Calculated properties

Measurements on SiC (2H, P63mc) find a band gap of 3.33 eV. PBE+D3 gives 39R-silicon carbide a calculated energy gap of 2.04 eV.
PBE+D3 predicts that hexagonal AlB7N8 in P-6m2 (at 1 GPa) has a V/N of 9.8 Å3/atom.
Experimentally, TiO2 (P42/mnm) has a bulk modulus of 217.1 GPa (rutile). DFT-PBEsol gives rutile TiO2 in P42/mnm a bulk modulus of 227 GPa.
Measurements on PbF2 (Fm-3m) find a static permittivity of 29.3 (cubic, temperature doubtful, printed as about 20 K). DFT (r2SCAN) gives PbF2 in Fm-3m a total (electronic + ionic) dielectric constant of 31.1.